interstitial Cl in amorphous In-Ga-Zn-O with an In:Ga:Zn atomic ratio of 3:1:1, site-averaged value
functional: DD-PBE0
remark: a learned potential made the glass; not checked against measurements; a lower hop is often missed; one hop doesn't show how mobile it is
lowest Cl hopping barrier, q = -1: 1.03 eV